First-principles data

Crystal  Space group  Functional  Volume [Å³/atom]
AlBP2  P3m1, no. 156  r2SCAN  16.0